optB88-vdW//rev-vdW-DF2 predicts that H2 adsorbed on the Mo(110) surface with 2.3 preadsorbed EtCp ligands per nm² (lateral cell area: 1.75 nm²) (remark: the same calculation in rev-vdW-DF2 missed its lab check on clean surfaces; an adsorbed state may be short-lived; it may split as it lands) has an adsorption energy ΔE_ads (exothermic negative) of -0.10 eV.